AgGaTe₂ (110) (I4̄2d), 6.7 Å thin film / DFT-PBE / EA: 4.12 eV
glaserite-type K3NaSe2O8 (P-3m1), V substituting for Se, 1 in 6 / r2SCAN+D3(BJ)-ATM / theoretical width of the largest electronic gap close to EF: 4.487 eV / theoretical energy gap between occupied and unoccupied states: 0.000 eV
MnFeC₂O₆ (R3̄), Ga substituting for C (Ga_C), 1 in every 8 substituted / DFT-PBEsol (remark: not the ground state; doubtful: differences from other cells or methods may come from unequal k-meshes, smearings or other settings) / maximum atom-resolved spin moment: 4.035 Bohr magnetons
SnSb₂Te₄ (R3̄m), 2D form, 2 ML / rVV10 / IP: 4.91 eV
GaP (R3̄m), As substituting for P (As_P), doped at 1 in 14, biaxially strained by +0.75% in the (0001) plane / PBE+D3 (remark: doubtful: it includes the strain energy of another functional's geometry) / ΔE_sub: 0.30 eV
Ti₂CS MAX phase / DFT-r2SCAN / unit cell dimension a: 3.205 angstrom / cell parameter along the c axis: 11.24 angstrom [measured: a = 3.209, c = 11.21 Å (Ti4C2S2 type, 298 K)]
VNbO₄ (100) (I4̄m2), 5.8 Å thin film / DFT-PBE / work function: 3.98 eV
CdCl₂ (R3̄m), 2D form, 5 ML / revPBE+D3(BJ) / IP: 7.94 eV
MgZnSSe (P3m1), (11-20) surface, 4.0 Å film / DFT-PBEsol / IP: 6.29 eV
MnFe₃Co₂Ni₁₀ (Pmm2), widely separated impurity pair / DFT (LDA) / DOS near EF (about ±0.4 eV): 1.059 states/eV per atom / near-EF spin polarization: -24.85 % / total magnetization of the cell: 19.48 Bohr magnetons / maximum atom-resolved spin moment: 2.734 Bohr magnetons
NbMnGe (101̄0) (P6̄2m), 5.5 Å thin film / MACE-MPA-0 (machine-learned potential) / specific surface energy: 2.00 J/m^2
W₅Mo₂ (001) (C2/m), 10.5 Å thin film / DFT-PBE / mean nearest-neighbour distance: 2.644 angstrom / slab thickness d between the centres of the outermost atoms: 9.377 angstrom / shortest interatomic distance: 2.590 angstrom
TaNbRu₆ (P4/mmm), Ir substituting for Ru (Ir_Ru) (next to 8 Ru and 4 Ta), 1 in every 24 substituted / DFT-r2SCAN / unit cell dimension a: 3.876 angstrom / cell parameter along the c axis: 7.759 angstrom / mean dopant–neighbour distance over the 12 closest atoms: 2.747 angstrom / lattice volume change on a per-atom basis: 0.080 %
NiAl (Pmmn), (001) surface, 15.3 Å film / DFT-r2SCAN / DOS near EF (about ±0.2 eV): 0.546 states/eV per atom
SnC₂Si₉ (P3) / GFN1-xTB (tight binding) / bulk modulus: 114 GPa
Ta₂O₅ (010) (Cmmm), 6.6 Å thin film / DFT-PBE / IP: 5.61 eV